## clean Ta(110), surface Ta atom (bonded to H and 10 Ta, and to B of the adsorbate; level with the adsorbate-free surface's top heavy atom; one of 2 alike) beside reacted B2H6 (split into 2 × BH2 (on Ta) and 2 × H (on Ta)), areal coverage of 0.81 per square nanometer
PBEsol ΔSCF on r2SCAN+rVV10 geometries results
remark: its lab check passed, but had no case like this; other products may be lower
core-level Ta 4f7/2 binding energy (from the Fermi level, calibrated to one measured line): 21.87 eV
core-level Ta 4f7/2 binding-energy shift (relative to the substrate's own line): 0.30 eV

## bare θ-TaN(0001), ending in Ta, surface Ta atom (bonded to 3 N, and to Cl and Hf of the adsorbate; 0.1 Å above the adsorbate-free surface's top heavy atom) beside reacted HfCl4 (split into Cl2Hf (on Ta) and 2 × Cl (on Ta)), areal coverage of 1.12 per square nanometer
PBEsol ΔSCF on r2SCAN+rVV10 geometries results
remark: its lab check passed, but had no case like this; the surface is metastable, as it has a lower form; its calibration, in a metal, may not carry over; other products may be lower
core-level Ta 4f7/2 binding energy (from the Fermi level, calibrated to one measured line): 22.84 eV